First-principles data

HSE06 + transition-state theory with r²SCAN prefactors predicts that amorphous indium gallium zinc oxide (In:Ga:Zn = 4:1:1 in atomic ratio) with interstitial oxygen (average over sites) (remark: a learned potential made the glass; not checked against measurements; it may sooner change its charge at most sites; a lower hop is often missed) has a log10 of the lowest-barrier rate, s⁻¹, for relocating the O-O bond onto another O pair, charge state 0, T = 100 °C of -5.5, a log10 of the lowest-barrier rate, s⁻¹, for relocating the O-O bond onto another O pair, charge state 0, T = 250 °C of -0.2 and a log10 of the lowest-barrier rate, s⁻¹, for relocating the O-O bond onto another O pair, charge state 0, T = 400 °C of 2.8.

DD-PBE0 + transition-state theory with r²SCAN prefactors gives oxygen interstitial (O_i) in low-density amorphous InGaZnO4, density 5.24 g/cc (average over sites) (remark: a learned potential made the glass; not checked against measurements; it may sooner change its charge at some sites; a lower hop is often missed) a log10 k_hop for the excess oxide ion by its lowest-barrier hop, k in s⁻¹, q = -2, 100 °C of 0.2, a log10 k_hop for the excess oxide ion by its lowest-barrier hop, k in s⁻¹, q = -2, 250 °C of 3.7 and a log10 k_hop for the excess oxide ion by its lowest-barrier hop, k in s⁻¹, q = -2, 400 °C of 5.7.